Simulation summary

## InGaSe2 (space group R3m), Cd substituting for Ga (site 1 of 2), 1 in 8
HSE06+D3(BJ) results
theoretical width of the largest electronic gap close to E$_{F}$: 0.975 eV
theoretical HOMO-LUMO gap: 0.000 eV